Simulation summary

At the DFT (r2SCAN) level, Cl on Te's site next to interstitial H in zinc-blende CdTe (space group F-43m) (charge 0, atom: Te with 4 Cd at 2.84 to 2.86 Å, 4.6 Å from the defect) shows a ground-state Bader charge of Te of -0.60 e and a Δq_Bader(Te) relative to the pristine bulk of 0.00 e.